DFT results

With rev-vdW-DF2, we obtain for the band of the O-H stretch of weakly hydrogen-bonded OH bonded to Si (the lower in wavenumber of 2 such; 2 modes per cell) at the reacting site before the step O-H* + HfCp2Me2 → O-Hf(C5H5)2Me* + CH4 on hydroxylated α-cristobalite SiO2(101) (single silanols, 4.9 OH/nm²) (1.6 nm² per periodic cell) (remark: not checked against measurements) an infrared intensity (per cell, field normal to the surface) of 33 km/mol. Calculations on the band of the C-H stretch of CH bonded to two C and Pt (3 modes per cell) at the reacting site after the step Pt(MeCp)Me3 → C9H15Pt* + H* (Pt(MeCp)Me3 dissociates at a C-H bond of the ring's methyl) on Ir(111)-(2×2)-O (fcc hollow, 1/4 ML) (1.0 nm² per periodic cell) with PBEsol (remark: not checked against measurements; the product may have lower forms) yield an infrared intensity (per cell, field normal to the surface) of 0.3 km/mol. Calculations on the band of the bend of SiH bonded to two Si (mixed with the bend of H bonded to two Si; the lower in wavenumber of 2 such; one mode per cell) at the reacting site after the step Cl* + H* → HCl(g) (with both atoms from the first of two neighbouring top atoms that aren't dimerised (SiH-Cl and SiH-H); each site atom also has an outer H) on otherwise H-terminated Si(001)-2×1 (2.4 nm² per periodic cell) with rev-vdW-DF2 (remark: not checked against measurements; the product may have lower forms) yield an infrared intensity (per cell, field normal to the surface) of 0.1 km/mol. Calculations on the band of the rock of NH2 bonded to Ga (one mode per cell) at the reacting site after the step N-H* + SiMe3(NMe2) → N-SiMe3* + HNMe2 on GaN(10-10), with one NH2 on each top Ga and one H on each top N (1.0 nm² cell) with PBEsol (remark: not checked against measurements; another conformer than in r2SCAN+rVV10; the product may have lower forms; rough, from few k-points) yield an infrared intensity (per cell, summed over both in-plane directions) of 70 km/mol. With r2SCAN+rVV10, we obtain for the band of the rock of NH2 bonded to Si (mixed with the Si-N stretch of NH2 bonded to Si; motion of the slab's own bonds; the lower in wavenumber of 2 such; one mode per cell) at the reacting site after the step N-H* + HfBr4 → N-HfBr3* + HBr on β-Si3N4(0001) with surface densities of 6.0 nm⁻² for NH2 and 6.0 nm⁻² for NH (1.5 nm² per periodic cell) (remark: not checked against measurements; the product may have lower forms; less sure, as it couples to atoms that were held) an infrared intensity (per cell, field normal to the surface) of 7.4 km/mol. Calculations on the band of the antisymmetric stretch of H bonded to Mo and Si (mixed with the symmetric stretch of H bonded to Mo and Si; one mode per cell) at the reacting site after the step SiH3* → SiH2* + H* (earlier: SiH4 dissociates at its bond to H) on bare Mo(110) (1.1 nm² cell) with PBEsol (remark: not checked against measurements; the product may have lower forms) yield an infrared intensity (per cell, field normal to the surface) of 0.6 km/mol. With r2SCAN+rVV10, we obtain for the band of the Hf-O stretch of OH bonded to two Hf (mixed with the bend of OH bonded to two Hf; the higher in wavenumber of 2 such; one mode per cell) at the reacting site after the step O-H* + HfBr4 → O-HfBr3* + HBr on hydroxylated (-111) surface of monoclinic HfO2 with 2.3 terminal OH/nm² and 2.3 bridging OH/nm² (1.3 nm² per periodic cell) (remark: not checked against measurements; the product may have lower forms; less sure, as it couples to atoms that were held) an infrared intensity (per cell, field normal to the surface) of 0.2 km/mol.